Zr₂TiWSi₄ [#6] ((001)-plane biaxial strain: +2.25%, cell clamped out of plane) was studied in PBEsol, where its DOS near EF (about ±0.2 eV) equals 0.605 states/eV per atom, its strain energy equals 18.68 meV per atom and its mean in-plane normal stress in the tension-positive convention equals 8.026 GPa. alpha-MoB₂ [#191] (uniaxial strain ∥ [11̄00]: -1%) was studied in PBEsol, where its DOS near EF (about ±0.2 eV) equals 0.480 states/eV per atom, its average Fermi velocity equals 6.589 10⁵ m/s, its strain energy equals 1.389 meV per atom and its tension-positive uniaxial stress equals -5.019 GPa.